Computed values

[PET-MAD-S 1.6 (machine-learned potential)] Ge2SeTe, sheet, +1.5% uniaxial strain along a shortest lattice vector (remark: doubtful: it relaxed to a cell whose proportions differ from the given one's by over 8%): total energy per atom referenced to zero strain = 1.317 meV atom⁻¹, σ2D (uniaxial, tensile positive) = 0.471 N/m